Calculated properties

When randomly distributed Zr_Sc substitutional defects in Al3Sc (Pm-3m) (concentration 12% on the scandium sublattice, 2.9 per 100 sites overall, frozen ions, orientationally averaged) is calculated with r2SCAN + Kubo-Greenwood on PBEsol geometries (remark: over 15% unsure, as the sampled cells differ; the extrapolation to zero broadening is over 20% unsure), the residual resistivity is 4.3 μΩ cm and the residual resistivity per defect concentration is 1.5 μΩ cm per % of sites.
We ran PBEsol on HSE06 geometries on the complex formed by Cd at the Ga position and a P vacancy (Cd_Ga–V_P) in GaP (charge +1, spin 1/2, about Cs symmetry, nucleus: Ga with 3 P at 2.32 Å, with the most spin, mean of 2 alike) (remark: this charge is never the stable one; the isotropic part lacks core polarization) and found that its isotropic ⁶⁹Ga hyperfine coupling a is 69.1 MHz and its axial ⁶⁹Ga hyperfine coupling b (A∥ = a + 2b) is 31.8 MHz.
We ran r2SCAN-D4//ωB97X-D3(BJ) on the gas-phase insertion SiH(N(CH3)2)3 + GeH2 → CH3N(CH3)Si(GeH3)(N(CH3)2)N(CH3)CH3 (remark: the same calculation in ωB97M-V missed its lab check on activation energies) and found that its activation enthalpy at 298 K (from separated reactants, singlet path) is -66.3 kJ/mol.
When the complex formed by S at the N position and an interstitial F atom (S_N–F_i) in GaN (charge 0, Cs symmetry, local vibrational mode: the 7th highest of 7, mostly of atoms other than the defect's F, in a phonon gap) is calculated with r2SCAN meta-GGA, the share of the mode's kinetic energy (on an S 2.35 Å from the defect's F) is 0.68, the share of the mode's kinetic energy (on a nearby Ga, the higher in share of 2 such) is 0.12, the share of the mode's kinetic energy (on a nearby Ga, the lower in share of 2 such) is 0.10 and the share of the mode's kinetic energy (on the defect's F) is 0.04.
When CH3CH(CH3)NCHCH3(a) → CH3CH(CH3)NCCH3(a) + H(a) on the Al-terminated (100) face of NiAl is calculated with harmonic transition-state theory on optB88-vdW//rev-vdW-DF2 (remark: the same calculation in rev-vdW-DF2 missed its lab check on barriers), the log10 of the forward rate constant in s⁻¹ (200 °C) is 9.3, the log10 of the forward rate constant in s⁻¹ (300 °C) is 10.0, the log10 of the forward rate constant in s⁻¹ (400 °C) is 10.5, the log10 of the backward rate constant in s⁻¹ (300 °C, per site at unit coverages) is 6.9 and the log10 of the reaction probability per collision from the gas (300 °C) is 0.0.
When the band of the bend of OH bonded to Si (mixed with the Si-O stretch of OH bonded to Si; the higher in wavenumber of 2 such; one mode per cell) at the reacting site before the step O-HfCl3* + tBuOH → O-HfCl2(OtBu)* + HCl (earlier: HfCl4 binds at O-H and loses Cl as HCl) on hydroxylated (101) face of α-cristobalite SiO2 with 4.9 OH nm⁻² present as single silanols (lateral cell size 1.6 nm²) is calculated with GGA-PBEsol (remark: not checked against measurements; rough, from few k-points), the infrared intensity (per cell, summed over both in-plane directions) is 200 km/mol.
When an Al atom (bonded to 7 Ti at 2.72 to 2.90 Å, 1 Al at 2.74 Å and 1 Hf at 3.35 Å; bonded to the added Al; in the electrode's outer plane) at Al on Ti's site (in the electrode's outer plane) in a stack of Ti3AlC(001)/m-HfO2(001)/Ti3AlC(001) stack is calculated with r2SCAN ΔSCF (remark: atoms' shifts narrowly missed their lab check; one small model of the interface; the stack's own moments are left out; the frozen core made Al's shifts 12% off in test molecules), the core-level Al 2p binding-energy shift (relative to the mean line inside the electrode without the defect) is -0.32 eV.
We ran PBEsol on HSE06 geometries on the complex formed by Ta at the Hf position and Zr at the Hf position (Ta_Hf–Zr_Hf) in o-HfO2 (Pca21) (charge -1, spin 1, about C1 symmetry, nucleus: Zr with 7 O at 2.06 to 2.32 Å, part of the defect, 3.34 Å from the atom with the most spin) (remark: hardly checked against measurements for such a metal; the electron may be partly the host's own; the isotropic part lacks core polarization) and found that its axial ⁹¹Zr hyperfine coupling b (A∥ = a + 2b) is -1.11 MHz.
We ran r2SCAN-D4//rev-vdW-DF2 on solid Fe(C5H4Me)2 (P21/c phase, molecular solid, 4 formula units in each primitive cell) (remark: the same calculation in rev-vdW-DF2 missed its lab check on differences between like compounds; melting and decomposition are ignored; this method overstates metal-organics' vapor pressures, on average over tenfold) and found that its log10 of the vapor pressure in Pa (25 °C) is 1.5, its log10 of the vapor pressure in Pa (75 °C) is 3.5, its log10 of the vapor pressure in Pa (125 °C) is 4.9 and its sublimation temperature at a vapor pressure of 1 Torr is 312 K.
We ran r2SCAN meta-GGA on V_O plus 2 N replacing 2 neighboring O, near the a-La2O3/a-SiO2 heterointerface (d_int = 0.5 Å (in a-La2O3, from interface #1)) (remark: one site in one model; not checked against measurements) and found that its passivation reaction energy (negative if exothermic) exchanging atoms with N2 molecules and O2 molecules (Fermi level at mid-gap of amorphous La2O3) is 6.18 eV.
When a Ga atom (bonded to 4 O; 2.73 Å from the defect) at an O vacancy (charge +2; the missing O was bonded to 2 Ga and 1 Zn; nearest metals Ga at 1.7 Å, Ga at 2.0 Å, Zn at 2.3 Å, Ga at 2.6 Å and Ga at 2.7 Å) in amorphous Ga-Zn-O with Ga:Zn = 1:1 is calculated with HSE06 on r2SCAN geometries (remark: such values missed their lab check; a learned potential made the glass), the quadrupole coupling C_Q of ⁷¹Ga is -20.8 MHz.
When Te-doped BP (F-43m, 6.7×10²⁰ cm⁻³, 1.56% of P sites substituted) (regularly spaced neutral dopants, constrained to the pristine r2SCAN cell, no SO coupling) is calculated with TASK on r2SCAN geometries (remark: not checked against measurements), the calculated band gap of the undoped host is 1.479 eV.